Relaxed structures from a DFT study of Be on Ga's site next to interstitial H in Ga2O3 (C2/m)

They can include metastable forms and reference structures, such as a clean host or a free molecule. Learned potentials proposed many of the starting structures, and made any amorphous part.

A periodic cell (BeGa67HO102), relaxed in r2SCAN:
171
Lattice="-3.3555 -4.5596 -11.2827 -1.3864 -12.1589 5.6413 -10.8701 6.0794 -5.6413" pbc="T T T"
Ga -13.533 -1.511 -15.26
Ga -13.534 1.514 -15.261
O -13.056 -4.565 -13.494
O -13.054 -1.526 -13.486
O -13.053 1.522 -13.486
Ga -10.188 -3.03 -12.957
Ga -10.178 0.007 -12.952
O -9.211 -4.555 -12.685
O -9.191 -1.514 -12.663
Ga -13.416 -6.084 -12.325
Ga -13.388 -3.055 -12.321
Ga -13.381 -0.004 -12.322
O -11.54 -6.084 -11.658
O -5.41 -4.573 -11.617
O -11.508 -3.048 -11.641
O -11.507 -0.004 -11.639
O -13.577 -7.61 -10.928
O -7.549 -6.082 -10.869
O -13.567 -4.559 -10.927
O -7.455 -3.056 -10.913
O -13.561 -1.527 -10.917
Ga -11.677 -10.622 -10.245
Ga -11.645 -7.576 -10.24
Ga -5.61 -6.08 -10.244
Ga -11.641 -4.591 -10.234
Ga -5.575 -3.05 -10.222
Ga -11.67 -1.54 -10.231
Ga -11.677 1.511 -10.225
O -9.745 -7.454 -9.935
Be -8.917 -6.084 -9.868
O -3.672 -6.078 -9.894
O -9.743 -4.713 -9.931
O -9.764 -1.584 -9.906
O -9.767 1.489 -9.906
Ga -8.822 -9.005 -9.63
Ga -8.818 -3.163 -9.63
Ga -8.785 -0.051 -9.628
O -12.027 -12.143 -9.085
O -12.012 -9.098 -9.086
O -12.102 -6.083 -9.081
O -12.011 -3.066 -9.081
O -5.912 -1.525 -9.072
O -12.025 -0.015 -9.075
O -12.025 3.035 -9.071
O -5.931 -7.579 -9.037
O -5.929 -4.581 -9.037
H -7.401 -6.085 -8.237
O -8.345 -6.083 -8.026
O -8.318 -12.158 -7.853
O -8.337 -9.107 -7.855
O -8.338 -3.056 -7.855
O -8.324 -0.005 -7.851
Ga -5.449 -13.686 -7.302
Ga -5.442 -10.647 -7.304
Ga -11.565 -9.112 -7.31
Ga -5.385 -7.614 -7.284
Ga -11.589 -6.08 -7.329
Ga -5.386 -4.549 -7.283
Ga -11.57 -3.047 -7.304
Ga -5.44 -1.515 -7.302
Ga -11.577 -0.003 -7.296
Ga -11.591 3.04 -7.287
O -4.455 -12.167 -7.016
O -10.576 -10.632 -7.013
O -4.431 -9.14 -7.006
O -10.57 -7.584 -7.038
O -4.42 -6.082 -6.993
O -10.571 -4.575 -7.037
O -4.431 -3.024 -7.004
O -10.583 -1.524 -7.009
O -10.59 1.522 -7.007
O -10.59 4.558 -7.01
Ga -8.67 -13.688 -6.689
Ga -8.666 -10.645 -6.703
Ga -8.687 -7.635 -6.677
Ga -8.688 -4.529 -6.679
Ga -2.521 -3.035 -6.679
Ga -8.671 -1.52 -6.704
Ga -8.676 1.519 -6.689
O -6.784 -13.685 -5.996
O -6.782 -10.632 -6.004
O -12.894 -9.116 -5.998
O -6.783 -7.576 -6.037
O -12.905 -6.078 -6.001
O -6.786 -4.586 -6.04
O -6.785 -1.529 -6.008
O -6.783 1.521 -6.005
O -8.832 -12.168 -5.287
O -8.833 -9.121 -5.282
O -8.843 -6.083 -5.347
O -2.693 -4.557 -5.272
O -8.836 -3.043 -5.285
O -2.702 -1.518 -5.269
O -8.839 0.005 -5.287
O -8.839 3.048 -5.283
Ga -6.944 -12.168 -4.594
Ga -6.942 -9.129 -4.594
Ga -13.07 -7.6 -4.588
Ga -6.93 -6.081 -4.621
Ga -6.946 -3.031 -4.595
Ga -6.948 0.008 -4.596
Ga -6.943 3.052 -4.602
O -5.047 -15.202 -4.252
O -5.032 -12.159 -4.265
O -5.032 -9.115 -4.273
O -11.152 -7.61 -4.28
O -5.025 -6.074 -4.27
O -11.156 -4.563 -4.283
O -5.035 -3.039 -4.277
O -11.167 -1.515 -4.268
O -5.036 0.006 -4.272
O -11.179 1.529 -4.255
Ga -4.035 -13.682 -3.978
Ga -4.03 -10.639 -3.982
Ga -10.175 -9.142 -3.976
Ga -4.032 -7.597 -3.976
Ga -10.166 -6.085 -3.996
Ga -4.031 -4.551 -3.962
Ga -10.178 -3.036 -3.978
Ga -4.045 -1.514 -3.962
Ga -10.177 0.009 -3.981
O -7.3 -7.594 -3.46
O -7.308 -4.569 -3.466
O -7.297 -10.643 -3.438
O -7.305 -1.516 -3.446
O -7.299 1.533 -3.447
O -3.574 -13.677 -2.2
O -3.583 -10.633 -2.202
O -9.708 -9.121 -2.204
O -3.571 -7.594 -2.203
O -9.706 -6.08 -2.218
O -3.579 -4.542 -2.187
O -9.71 -3.045 -2.209
O -3.587 -1.521 -2.185
O -3.584 1.505 -2.19
Ga -6.829 -10.638 -1.664
Ga -6.837 -7.597 -1.679
Ga -6.845 -4.568 -1.686
Ga -6.843 -1.519 -1.667
O -5.837 -12.156 -1.373
O -5.842 -9.114 -1.386
O -5.842 -6.08 -1.393
O -11.976 -4.568 -1.371
O -5.86 -3.047 -1.413
Ga -3.927 -12.156 -1.042
Ga -3.931 -9.114 -1.044
Ga -10.063 -7.596 -1.049
Ga -3.933 -6.067 -1.043
Ga -10.061 -4.558 -1.042
Ga -3.971 -3.016 -0.997
Ga -3.966 -0.022 -0.999
O -2.036 -9.121 -0.36
O -8.167 -7.594 -0.368
O -2.044 -6.072 -0.352
O -8.165 -4.559 -0.368
O -2.055 -3.027 -0.333
O -4.096 -10.635 0.364
O -4.096 -7.591 0.356
O -10.224 -6.078 0.358
O -4.104 -4.546 0.369
Ga -2.205 -10.64 1.047
Ga -2.208 -7.595 1.046
Ga -2.223 -4.549 1.06
O -6.416 -9.098 1.372
O -6.413 -6.023 1.371
Ga -5.433 -10.627 1.676
Ga -5.438 -7.558 1.656
O -2.548 -12.16 2.209
O -2.55 -9.119 2.204
O -2.558 -6.075 2.209
Ga -2.108 -12.164 3.991
